Calculations on CuI [F4̄3m] (fully relaxed (111)[112̄] shear deformation) with r²SCAN (remark: not checked against measurements; another distortion may set in much earlier) yield an engineering shear strain at the peak stress of 46.4 %. Calculations on ZrSi₂ [Cmcm] (C49 structure, axes c < a < b, in shear on (010) along [100], other stresses relaxed) with r²SCAN (remark: not checked against measurements) yield an engineering shear strain at the peak stress of 19.2 %. Calculations on MgF₂ [P4₂/mnm] (rutile-type, (001)[010] shear, all other stress components relaxed) with RPBE (remark: not checked against measurements) yield an engineering shear strain at the peak stress of 29.8 %. With r²SCAN, we obtain for Mo5Si3 [I4/mcm] (W5Si3-type structure, in shear on (110) along [1-11], other stresses relaxed) (remark: not checked against measurements) an engineering shear strain at the peak stress of 24.5 %. With GGA-PBEsol, we obtain for CuZn [Pm3̄m] (fully relaxed (112)[1̄1̄1] shear deformation) (remark: not checked against measurements; so low a stress is rough, and there may be a later peak) an engineering shear strain at the peak stress of 5.2 %. With GGA-PBEsol, we obtain for GaSb [F4̄3m] (fully relaxed (001)[100] shear deformation) (remark: not checked against measurements) an engineering shear strain at the peak stress of 22.6 %. Calculations on GeTe [R3m] (polar rhombohedral structure, in shear on (0001) along [-12-10], other stresses relaxed) with RPBE (remark: not checked against measurements; the functionals may not fail in the same way; the crystal gives way abruptly) yield an engineering shear strain at the peak stress of 7.0 %. With GGA-PBEsol, we obtain for Ru [P63/mmc] (in shear on (11-20) along [0001], other stresses relaxed) (remark: not checked against measurements; in r2SCAN an instability sets in before the peak) an engineering shear strain at the peak stress of 17.5 %. With GGA-PBEsol, we obtain for Pd₂Al₃ [P3̄m1] (Ni2Al3-type (D5₁₃), relaxed shear on (101̄1) along [1̄21̄0]) (remark: not checked against measurements; the indices depend on the axes' setting, which may be turned 180° about c from the usual one; in r2SCAN an instability sets in before the peak) an engineering shear strain at the peak stress of 24.5 %. With GGA-PBEsol, we obtain for AlAs [F4̄3m] (fully relaxed (001)[100] shear deformation) (remark: not checked against measurements) an engineering shear strain at the peak stress of 28 %. Calculations on InAs [F-43m] (in shear on (110) along [1-10], other stresses relaxed) with GGA-PBEsol (remark: not checked against measurements; another distortion may set in much earlier) yield an engineering shear strain at the peak stress of 31.5 %. Calculations on TiAl₃ [I4/mmm] (D0₂₂, (010)[100] shear, other stress components relaxed) with r²SCAN (remark: not checked against measurements) yield an engineering shear strain at the peak stress of 24.5 %. Calculations on AuSn [P63/mmc] (NiAs-type structure, in shear on (10-10) along [-12-10], other stresses relaxed) with RPBE (remark: not checked against measurements; the structure may change to another form before the highest stress; in r2SCAN an instability sets in before the peak) yield an engineering shear strain at the peak stress of 32.6 %. With RPBE, we obtain for SnO₂ [P4₂/mnm] (rutile-type, (010)[001] shear, all other stress components relaxed) (remark: not checked against measurements; another distortion may set in much earlier) an engineering shear strain at the peak stress of 38.5 %. Calculations on HfN [Fm3̄m] (fully relaxed (111)[112̄] shear deformation) with r²SCAN (remark: not checked against measurements; in r2SCAN an instability sets in before the peak) yield an engineering shear strain at the peak stress of 45.5 %. Calculations on BN [P6₃mc] (wurtzite phase, under pure shear stress on the (0001) plane in the [21̄1̄0] direction) with RPBE (remark: not checked against measurements; the crystal gives way abruptly) yield an engineering shear strain at the peak stress of 28.9 %.